DFT results

transition-state theory on HSE06-D3(BJ)//r2SCAN+rVV10 predicts that the reaction Mo(CO)6 → Mo(CO)5* + CO at a full inhibitor layer of 1,2,4-triazole (bound by triazole + OH* → C2H2N3* + H2O; 3.4 per nm²), less one molecule per cell, on amorphous SiO2 with 4.1 OH per nm² (1.45 nm² cell, gas at 10 Pa) (remark: not checked against measurements; one patch of a glass that a learned potential made; the slab has a lower form; with estimated vibrations) has a log10(r_net / s⁻¹) per site at 150 °C, competing reactions neglected of -12.8, a log10(r_net / s⁻¹) per site at 250 °C, competing reactions neglected of -10.4 and a log10(r_net / s⁻¹) per site at 350 °C, competing reactions neglected of -8.8.

transition-state theory on r2SCAN+rVV10 predicts that the reaction phenol → OPh* + H* (by O-H scission, opening one of the surface's Si-N bonds) on amorphous Si3N4 film surface with NH2 and NH site densities of 4.3 and 4.3 nm⁻², respectively (1.16 nm² surface unit cell, gas-phase pressure of 10 Pa) (remark: this method missed its lab check on sticking probabilities; its edge-sharing tetrahedra may be unusually reactive; one patch of a glass that a learned potential made; the product can fall back, so it assumes a further step that takes 1 s; the slab has a lower form) has a log10(r_net / s⁻¹) per site at 150 °C, competing reactions neglected of -2.9, a log10(r_net / s⁻¹) per site at 250 °C, competing reactions neglected of -2.5, a log10(r_net / s⁻¹) per site at 350 °C, competing reactions neglected of -2.6 and a log10(r_net / s⁻¹) per site at 450 °C, competing reactions neglected of -3.9.